First-principles data

Ge$_{2}$Si$_{5}$H$_{2}$(1 0 4) slab in No. 39 by r2SCAN+D4 (remark: may be polar) -> surface energy 1.13 J/m2
NiIr$_{2}$ in No. 71, hafnium dissolved at low concentration by r2SCAN -> heat of solution of Hf on Ni's site -1.32 eV, heat of solution of Hf on Ni's site at saturation 2.07 eV, change of volume by one atom of Hf on Ni's site 9.5 Å³, binding energy of Hf on Ni's site with a vacancy -0.05 eV